Simulation summary

Q: What does r2SCAN meta-GGA give for ScFe6Ga6 in Immm?
A: The formation energy is -0.28 eV/atom.

Q: What does r2SCAN meta-GGA give for LaZnAl3 in I4mm?
A: The formation energy is -0.47 eV/atom.

Task: estimate the r²SCAN+rVV10 result for zincblende beryllium selenide in F-43m.
Answer: formation energy -0.94 eV/atom

Task: estimate the r2SCAN meta-GGA result for Mn2Fe3Ga3 in Pmmm.
Answer: formation energy -0.13 eV/atom

Task: estimate the r²SCAN+U+rVV10 result for vivianite-type Ni3(PO4)2·8H2O.
Answer: formation energy -1.43 eV/atom

Task: estimate the r2SCAN meta-GGA result for PrCuAl3 in I4mm.
Answer: formation energy -0.51 eV/atom

Task: estimate the r2SCAN meta-GGA result for C15 Laves phase TaV2.
Answer: formation energy -0.12 eV/atom

Task: estimate the HSE06 hybrid DFT result for Rb2Na2CeO4 in C2/m.
Answer: formation energy -1.98 eV/atom

Task: estimate the rev-vdW-DF2 result for InAsS3 in Cm.
Answer: formation energy -0.37 eV/atom

Q: What does r2SCAN meta-GGA give for Ti3Mn in Immm?
A: The formation energy is -0.06 eV/atom.

Q: What does r2SCAN meta-GGA give for Cs2CrSe3 in Cmcm?
A: The formation energy is -1.08 eV/atom.

Task: estimate the r2SCAN meta-GGA result for Y2Fe3Al in R-3m.
Answer: formation energy -0.12 eV/atom

Task: estimate the r2SCAN meta-GGA result for BaCoF4 in Cmc21.
Answer: formation energy -3.23 eV/atom

Q: What does r2SCAN meta-GGA give for NbCu2 in P6/mmm?
A: The formation energy is -0.02 eV/atom.

Q: What does revTPSS give for YNi6Zn6 in Immm?
A: The formation energy is -0.29 eV/atom.

Task: estimate the GGA-PBEsol result for CuAuSn in I4/mmm.
Answer: formation energy -0.12 eV/atom

Task: estimate the r²SCAN+rVV10 result for Cs2CuTaSe4 in Fddd.
Answer: formation energy -1.16 eV/atom

Q: What does r2SCAN meta-GGA give for Hf3CoN in Cmcm?
A: The formation energy is -1.03 eV/atom.

Q: What does r2SCAN meta-GGA give for Ag2InBO4 in I-4?
A: The formation energy is -1.32 eV/atom.

Q: What does r²SCAN+U give for In3CrF6 in R-3?
A: The formation energy is -2.33 eV/atom.

Task: estimate the r2SCAN meta-GGA result for barium monoferrite (BaFe2S4) in I4/m.
Answer: formation energy -1.16 eV/atom

Q: What does r2SCAN meta-GGA give for MgNi2O3 in I4/mmm?
A: The formation energy is -1.78 eV/atom.

Q: What does r2SCAN meta-GGA give for Cu2TeS in Pca21?
A: The formation energy is -0.07 eV/atom.

Task: estimate the r²SCAN+rVV10 result for rock-salt YP in Fm-3m.
Answer: formation energy -1.89 eV/atom
Experiment gives it a formation enthalpy of -73.7 kcal/mol (NaCl type).

Task: estimate the r²SCAN+rVV10 result for Ra2GaPS5 in Pnma (without spin polarization).
Answer: formation energy -1.43 eV/atom

Q: What does r²SCAN+U give for Ba2CoGe2O7 in P-421m?
A: The formation energy is -2.38 eV/atom.

Task: estimate the r2SCAN meta-GGA result for Mg2Cd3TeS4 in I-4m2.
Answer: formation energy -1.07 eV/atom

Q: What does r2SCAN meta-GGA give for NaFe2GeN in Cmcm?
A: The formation energy is -0.07 eV/atom.

Task: estimate the r2SCAN meta-GGA result for EuMo2Ge2N in P4/mmm.
Answer: formation energy -0.55 eV/atom

Q: What does r²SCAN+rVV10 give for Tl2GeS3 in P-1?
A: The formation energy is -0.50 eV/atom.

Task: estimate the r2SCAN meta-GGA result for Fe13Rh3 in P4/mmm.
Answer: formation energy -0.12 eV/atom

Task: estimate the r2SCAN meta-GGA result for TbAgSn in P63mc.
Answer: formation energy -0.68 eV/atom